Simulation summary

Sr3GeO (100) with a cubic HfO2 (110) overlayer by r2SCAN+rVV10 → work of separation 1.22 J/m², shortest distance across 2.46 Å, interface dipole 0.182 eV